First-principles data

SnGeO2 (space group No. 31) by rev-vdW-DF2 → mean atomic volume 18.1 Å3/atom